Calculated properties

When a (010)-oriented Ni2CoFe3 surface (C2/m, monoclinic) (3.6 Å slab) is calculated with DFT (r2SCAN), the DOS within ~0.2 eV of EF is 1.007 states/eV per atom, the spin polarization P close to the Fermi level is -73.93 % and the highest spin moment of any atom is 3.167 μB.